First-principles data

| compound | space group | theory | modulus of elasticity in shear [GPa] | Young's modulus (Y) [GPa] | Poisson coefficient | ρ [g/cm³] | B [GPa] | universal anisotropy index A^U |
|---|---|---|---|---|---|---|---|---|
| YSc2AgO | P4/mmm | DFT (r2SCAN) | 54.1 | 138 | 0.27 | 5.47 | 99.9 | 0.39 |